PBE predicts that a nanosheet of SnTeSe (remark: doubtful: the cell and its end members may not have kept one structure) has an energy of mixing from SnTe2 and SnSe2 as such sheets of 8.814 meV/atom.